First-principles data

Formula  Space group  Method  Result
Cu2SnPS4F  Cmc21, #36  r2SCAN+rVV10  formation enthalpy -0.69 eV/atom
PtO2(NO2)(NO3)  P21/c, #14  r2SCAN+rVV10  calculated energy gap 1.84 eV